| compound | case | theory | Pd-N bond length (3 nearest N atoms) [Å] | radial force constant k_r between Pd and each of its 3 nearest N neighbours [eV/Å²] | distance between Pd and its 4th closest N neighbour [Å] | Pd–N stretching force constant for the 4th nearest N atom [eV/Å²] |
|---|---|---|---|---|---|---|
| aluminum nitride | substitutional palladium impurity at the aluminum site, charge q = 0, 2S = 3 | r²SCAN | 2.09 | 7.0 | 2.11 | 6.2 |